{"formula": "Ba4AgGe", "sg": "No. 15", "case": "(0 0 1) slab, film thickness 9.2 Å", "xc": "HISS", "calculated bandgap energy [eV]": 0.00}
{"formula": "MgCo3Al2", "sg": "No. 123", "case": "(1 1 0) slab, film thickness 8.1 Å", "xc": "PBEsol+DMFT", "calculated bandgap energy [eV]": 0.00}